DFT results

orthorhombic Fe₂Co₃ [Pnma, #62]
functional: PBE
largest atomic magnetic moment: 2.76 μ_B
saturation magnetic polarisation Js: 2.16 T
abs(P(EF)): 62 %
energy gain of the FM state over the most stable alternative spin configuration: 105 meV per magnetic atom

monoclinic Mn₂CoH₇ [C2, #5]
functional: r2SCAN
largest atomic magnetic moment: 3.39 μ_B
saturation magnetic polarisation Js: 0.00 T
energy gain of the FM state over the most stable alternative spin configuration: -152 meV per magnetic atom

rhombohedral Ba₃H₄Cl [R3, #146]
functional: r²SCAN+rVV10
remark: the magnetic order is undecided
largest atomic magnetic moment: 0.03 μ_B
saturation magnetic polarisation Js: 0.06 T
abs(P(EF)): 68 %
energy gain of the FM state over the most stable alternative spin configuration: 3.4 meV per magnetic atom

tetragonal EuCuBeSi₂ [I4̄m2, #119]
functional: r2SCAN
largest atomic magnetic moment: 6.67 μ_B
saturation magnetic polarisation Js: 0.99 T
abs(P(EF)): 54 %
energy gain of the FM state over the most stable alternative spin configuration: 1.3 meV per magnetic atom